Calculated properties

Crystal  Symmetry  Functional  Density of states N(E) averaged over approximately EF ± 0.2 eV [states/eV per atom]
GaNi2Ti2  Cmmm  DFT-HSE06  0.642